{"compound": "CaAl2As2", "space_group": "R-3m", "method": "LDA", "remark": "without LO-TO splitting", "highest zone-center phonon frequency [cm⁻¹]": 427}